formula & symmetry & case & method & result \\
\hline
Ge$_2$Ta & #62 & +1.5% uniaxial deformation along [100], cell otherwise fixed & HSE06 hybrid DFT & density of states within about 0.4 eV of the Fermi level 0.367 states/eV per atom \\
Ga7AlTe3Se5 & P3m1 & at 8 GPa & HSE06+D3 & volume 22.7 Å³/atom \\
O$_4$TaTi & #119 & under biaxial strain of +0.8% in the (001) plane & r2SCAN meta-GGA & density of states within about 0.2 eV of the Fermi level 0.358 states/eV per atom; spin polarisation near the Fermi level 80.67 %; largest spin moment on one atom 0.678 μB; energy relative to the unstrained cell 1.429 meV/atom; mean in-plane stress, positive in tension 2.512 GPa \\
TaNbSi3C5 & P3m1 & -2% uniaxial strain along [1-100] & DFT (PBEsol) & calculated band gap 0.00 eV \\